Computed values

When gaseous Sn(NH2)3(NMe2) is calculated with PBE0-D3(BJ), the shortest Sn–N bond distance between the central atom and a ligand is 2.017 angstrom, the maximum Sn-N distance between the central atom and its ligands is 2.026 angstrom, the q(Sn) of the central atom, IAO is 1.53 e and the q(Sn) of the central atom from Bader analysis is 2.16 e.

We ran ωB97X-D3(BJ) on gaseous Sn(NHMe)(NEtMe)⁺ (doublet, cation of: (ethylmethylamido)(methylamido)tin) and found that its center-to-ligand d_min(Sn–N) is 1.978 angstrom, its largest Sn–N separation between centre and ligand is 2.263 angstrom and its N–Sn–N angle is 90 deg.

We ran PBE0-D3(BJ) on gaseous Sn(nacnac)2 (nacnac: N,N'-dimethyl-2,4-pentanediiminato) and found that its shortest Sn–N bond distance between the central atom and a ligand is 2.198 angstrom, its maximum Sn-N distance between the central atom and its ligands is 2.340 angstrom, its q(Sn) of the central atom, IAO is 0.70 e and its q(Sn) of the central atom from Bader analysis is 1.26 e.

We ran PBE0-D3(BJ) on gaseous Sn(triaz)2 (triaz: 1,3-diisopropyltriazenido) and found that its shortest Sn–N bond distance between the central atom and a ligand is 2.200 angstrom, its maximum Sn-N distance between the central atom and its ligands is 2.390 angstrom, its q(Sn) of the central atom, IAO is 0.58 e and its q(Sn) of the central atom from Bader analysis is 1.23 e.